Relaxed structures from a DFT study of N on O's site next to interstitial H in GeO2 (P42/mnm)

They can include metastable forms, forms that only their symmetry keeps from distorting, and reference structures, such as a clean host or a free molecule. Many lattices were held, and may come from another functional. Learned potentials proposed many of the starting structures, and made any amorphous part.

A supercell with the defect (28 Ge, 1 H, 1 N and 55 O atoms), relaxed in r2SCAN:
85
Lattice="-4.4116 0 8.6103 -8.8233 -4.4116 0 4.4116 -8.8233 -2.8701" pbc="T T T"
O -5.291 -12.376 -1.453
Ge -2.209 -11.012 -1.442
O -3.574 -9.69 -1.427
O 0.853 -9.684 -1.441
O -0.843 -7.952 -1.44
Ge -2.203 -6.617 -1.434
Ge 2.199 -6.613 -1.44
O 0.848 -5.275 -1.437
O -5.767 -10.17 0
O -1.346 -10.137 -0.001
Ge -4.419 -8.813 0.002
Ge 0.003 -8.823 -0.004
O -7.463 -7.487 -0.003
O -3.05 -7.485 0
O 1.354 -7.477 -0.001
O -5.774 -5.75 0.005
O -1.353 -5.756 -0.001
Ge -4.409 -4.414 0.001
Ge -0.002 -4.41 -0.002
O -3.047 -3.075 -0.002
O -1.361 -1.343 -0.009
Ge -6.627 -11.023 1.437
Ge -2.21 -11.011 1.44
O -3.576 -9.687 1.431
O -0.841 -7.957 1.436
O -5.263 -7.949 1.439
Ge -6.632 -6.614 1.433
Ge -2.197 -6.627 1.434
O -8.008 -5.299 1.426
O -3.55 -5.288 1.434
O 0.848 -5.269 1.434
O -5.216 -3.538 1.43
O -0.847 -3.545 1.435
Ge -2.206 -2.204 1.425
O -5.291 -12.374 1.454
O -7.476 -11.884 2.872
O -5.774 -10.161 2.871
O -1.361 -10.161 2.87
Ge -4.418 -8.82 2.871
Ge 0.004 -8.824 2.868
O -7.465 -7.48 2.871
O -3.05 -7.487 2.868
O -1.354 -5.755 2.87
O -5.792 -5.715 2.871
Ge -8.893 -4.403 2.871
Ge -4.351 -4.41 2.871
Ge -0.002 -4.411 2.872
H -6.738 -3.979 2.872
N -7.385 -3.193 2.87
O -3.033 -3.07 2.87
O -1.373 -1.34 2.87
Ge -6.619 -11.03 4.303
O -7.976 -9.682 4.307
O -3.569 -9.684 4.304
O -9.67 -7.955 4.307
O -0.849 -7.965 4.303
O -5.263 -7.949 4.301
Ge -6.631 -6.617 4.311
Ge -2.198 -6.627 4.303
O -8.009 -5.3 4.317
O -3.55 -5.286 4.306
O -5.216 -3.538 4.309
Ge -2.204 -2.204 4.315
O -3.557 -0.862 4.307
O -7.464 -11.894 5.727
O -5.773 -10.159 5.737
Ge -8.826 -8.823 5.743
Ge -4.411 -8.816 5.737
O -7.463 -7.489 5.748
O -3.06 -7.475 5.734
O -10.184 -5.753 5.749
O -1.356 -5.754 5.739
O -5.774 -5.748 5.737
Ge -8.822 -4.411 5.746
Ge -4.408 -4.412 5.739
O -3.046 -3.074 5.745
O -7.464 -3.072 5.753
O -9.673 -7.958 7.178
Ge -11.03 -6.615 7.178
O -7.976 -5.28 7.181
O -9.671 -3.548 7.177
O -5.257 -3.549 7.173
Ge -6.62 -2.209 7.175
O -3.565 -0.867 7.172
Ge -4.409 -0.001 8.607

A supercell with the defect (28 Ge, 1 H, 1 N and 55 O atoms), relaxed in HSE06:
85
Lattice="-4.4116 0 8.6103 -8.8233 -4.4116 0 4.4116 -8.8233 -2.8701" pbc="T T T"
O -5.287 -12.377 -1.453
Ge -2.211 -11.011 -1.443
O -3.576 -9.687 -1.428
O 0.85 -9.682 -1.441
O -0.84 -7.955 -1.441
Ge -2.203 -6.618 -1.434
Ge 2.197 -6.613 -1.439
O 0.845 -5.273 -1.437
O -5.771 -10.171 0
O -1.347 -10.141 -0.001
Ge -4.42 -8.812 0.002
Ge 0.001 -8.823 -0.003
O -7.461 -7.484 -0.003
O -3.048 -7.482 0
O 1.356 -7.475 -0.001
O -5.777 -5.754 0.004
O -1.355 -5.759 -0.001
Ge -4.408 -4.413 0.001
Ge -0.003 -4.409 -0.002
O -3.045 -3.071 -0.001
O -1.363 -1.345 -0.009
Ge -6.628 -11.023 1.437
Ge -2.211 -11.01 1.441
O -3.579 -9.684 1.431
O -5.261 -7.952 1.439
O -0.84 -7.96 1.437
Ge -6.632 -6.614 1.433
Ge -2.197 -6.626 1.434
O -8.009 -5.295 1.424
O -3.552 -5.286 1.434
O 0.844 -5.267 1.434
O -5.214 -3.543 1.43
O -0.845 -3.547 1.435
Ge -2.205 -2.202 1.425
O -5.288 -12.375 1.453
O -7.474 -11.882 2.871
O -5.778 -10.163 2.871
O -1.364 -10.165 2.869
Ge -4.418 -8.819 2.871
Ge 0.004 -8.823 2.868
O -7.463 -7.476 2.871
O -3.048 -7.484 2.868
O -1.356 -5.759 2.87
O -5.795 -5.718 2.871
Ge -8.892 -4.401 2.871
Ge -4.349 -4.409 2.87
Ge -0.002 -4.41 2.872
H -6.733 -3.975 2.871
N -7.382 -3.191 2.87
O -3.03 -3.066 2.87
O -1.374 -1.34 2.87
Ge -6.619 -11.031 4.302
O -7.978 -9.679 4.306
O -3.573 -9.682 4.304
O -9.668 -7.957 4.306
O -5.261 -7.952 4.301
O -0.847 -7.967 4.303
Ge -6.631 -6.616 4.31
Ge -2.198 -6.626 4.304
O -8.01 -5.296 4.318
O -3.552 -5.284 4.305
O -5.213 -3.542 4.309
Ge -2.204 -2.202 4.316
O -3.561 -0.86 4.308
O -7.463 -11.89 5.725
O -5.775 -10.163 5.737
Ge -8.826 -8.824 5.741
Ge -4.411 -8.817 5.737
O -7.461 -7.485 5.747
O -3.057 -7.473 5.734
O -10.187 -5.756 5.749
O -5.776 -5.752 5.737
O -1.359 -5.756 5.739
Ge -8.822 -4.411 5.746
Ge -4.408 -4.412 5.739
O -3.044 -3.071 5.745
O -7.462 -3.068 5.754
O -9.67 -7.96 7.177
Ge -11.031 -6.616 7.178
O -7.979 -5.277 7.182
O -9.668 -3.551 7.177
O -5.254 -3.551 7.174
Ge -6.62 -2.209 7.175
O -3.569 -0.864 7.171
Ge -4.409 0 8.607

A supercell with the defect (28 Ge, 1 H, 1 N and 55 O atoms), relaxed in PBEsol:
85
Lattice="-4.4116 0 8.6103 -8.8233 -4.4116 0 4.4116 -8.8233 -2.8701" pbc="T T T"
O -5.284 -12.367 -1.454
Ge -2.21 -11.015 -1.44
O -3.581 -9.698 -1.427
O 0.846 -9.689 -1.442
O -0.836 -7.945 -1.44
Ge -2.203 -6.617 -1.434
Ge 2.197 -6.612 -1.439
O 0.841 -5.279 -1.436
O -5.774 -10.163 0.001
O -1.354 -10.132 -0.001
Ge -4.419 -8.811 0.002
Ge 0.002 -8.822 -0.004
O -7.457 -7.492 -0.004
O -3.043 -7.49 0
O 1.359 -7.482 -0.001
O -1.359 -5.75 0
O -5.78 -5.744 0.005
Ge -4.407 -4.412 0.001
Ge -0.004 -4.407 -0.001
O -3.04 -3.079 -0.002
O -1.367 -1.336 -0.009
Ge -6.628 -11.022 1.438
Ge -2.211 -11.014 1.438
O -3.584 -9.694 1.43
O -0.835 -7.951 1.437
O -5.256 -7.94 1.44
Ge -6.633 -6.613 1.432
Ge -2.196 -6.626 1.434
O -8.016 -5.304 1.426
O -3.557 -5.295 1.433
O 0.841 -5.273 1.435
O -5.207 -3.531 1.431
O -0.841 -3.537 1.435
Ge -2.204 -2.2 1.425
O -5.285 -12.366 1.454
O -7.471 -11.888 2.872
O -5.781 -10.154 2.871
O -1.368 -10.156 2.868
Ge -4.418 -8.82 2.871
Ge 0.003 -8.823 2.868
O -7.458 -7.484 2.871
O -3.044 -7.492 2.867
O -5.805 -5.698 2.871
O -1.36 -5.749 2.87
Ge -8.891 -4.397 2.871
Ge -4.345 -4.408 2.87
Ge -0.002 -4.409 2.872
H -6.717 -4.009 2.872
N -7.373 -3.206 2.869
O -3.024 -3.073 2.87
O -1.379 -1.331 2.87
Ge -6.619 -11.03 4.303
O -7.981 -9.686 4.306
O -3.576 -9.689 4.303
O -0.844 -7.959 4.303
O -9.663 -7.948 4.307
O -5.257 -7.941 4.299
Ge -6.632 -6.615 4.311
Ge -2.198 -6.626 4.304
O -8.017 -5.305 4.316
O -3.557 -5.292 4.306
O -5.208 -3.53 4.308
Ge -2.203 -2.201 4.316
O -3.564 -0.867 4.307
O -7.458 -11.9 5.727
O -5.78 -10.153 5.738
Ge -8.826 -8.824 5.742
Ge -4.413 -8.816 5.736
O -7.457 -7.495 5.748
O -3.056 -7.479 5.734
O -10.189 -5.746 5.75
O -5.781 -5.742 5.737
O -1.363 -5.748 5.739
Ge -8.821 -4.411 5.745
Ge -4.408 -4.411 5.739
O -3.039 -3.079 5.744
O -7.457 -3.077 5.752
O -9.666 -7.951 7.177
Ge -11.03 -6.615 7.178
O -7.982 -5.285 7.181
O -9.664 -3.542 7.177
O -5.251 -3.541 7.173
Ge -6.62 -2.208 7.174
O -3.572 -0.872 7.171
Ge -13.232 -4.412 8.607

A supercell with the defect (28 Ge, 1 H, 1 N and 55 O atoms), relaxed in RPBE:
85
Lattice="-4.4116 0 8.6103 -8.8233 -4.4116 0 4.4116 -8.8233 -2.8701" pbc="T T T"
O -5.28 -12.359 -1.453
Ge -2.21 -11.015 -1.44
O -3.584 -9.706 -1.427
O 0.844 -9.695 -1.441
O -0.833 -7.938 -1.44
Ge -2.203 -6.617 -1.434
Ge 2.197 -6.611 -1.439
O 0.839 -5.285 -1.436
O -5.776 -10.156 0.001
O -1.356 -10.125 -0.001
Ge -4.419 -8.812 0.002
Ge 0.002 -8.822 -0.003
O -7.454 -7.499 -0.003
O -3.041 -7.497 0
O 1.362 -7.488 -0.001
O -5.782 -5.736 0.005
O -1.36 -5.743 0
Ge -4.408 -4.412 0.001
Ge -0.004 -4.407 -0.001
O -3.038 -3.086 -0.002
O -1.369 -1.328 -0.009
Ge -6.628 -11.021 1.438
Ge -2.21 -11.014 1.437
O -3.586 -9.703 1.43
O -5.254 -7.934 1.439
O -0.833 -7.944 1.436
Ge -6.632 -6.613 1.433
Ge -2.196 -6.626 1.434
O -8.018 -5.312 1.427
O -3.559 -5.301 1.433
O 0.839 -5.279 1.434
O -5.204 -3.522 1.431
O -0.838 -3.53 1.436
Ge -2.204 -2.2 1.425
O -5.28 -12.358 1.454
O -7.469 -11.895 2.872
O -5.782 -10.147 2.871
O -1.37 -10.149 2.869
Ge -4.417 -8.82 2.87
Ge 0.003 -8.824 2.868
O -7.455 -7.492 2.871
O -3.042 -7.499 2.867
O -5.8 -5.698 2.871
O -1.362 -5.742 2.87
Ge -8.891 -4.395 2.871
Ge -4.347 -4.41 2.87
Ge -0.002 -4.409 2.872
H -6.722 -3.999 2.872
N -7.374 -3.209 2.869
O -3.022 -3.08 2.87
O -1.381 -1.325 2.87
Ge -6.618 -11.03 4.303
O -7.983 -9.694 4.307
O -3.577 -9.697 4.303
O -0.842 -7.953 4.303
O -9.66 -7.942 4.307
O -5.254 -7.935 4.3
Ge -6.631 -6.616 4.311
Ge -2.198 -6.626 4.304
O -8.019 -5.313 4.315
O -3.56 -5.299 4.306
O -5.205 -3.521 4.308
Ge -2.203 -2.202 4.316
O -3.566 -0.874 4.307
O -7.455 -11.907 5.727
O -5.781 -10.147 5.738
Ge -8.825 -8.824 5.742
Ge -4.413 -8.817 5.737
O -7.454 -7.502 5.748
O -3.054 -7.486 5.735
O -10.191 -5.739 5.749
O -5.783 -5.734 5.737
O -1.365 -5.74 5.738
Ge -8.819 -4.411 5.745
Ge -4.409 -4.41 5.739
O -3.037 -3.086 5.745
O -7.454 -3.085 5.751
O -9.663 -7.944 7.177
Ge -11.029 -6.615 7.178
O -7.984 -5.293 7.181
O -9.662 -3.535 7.176
O -5.248 -3.534 7.173
Ge -6.62 -2.207 7.174
O -3.574 -0.879 7.171
Ge -13.231 -4.412 8.607
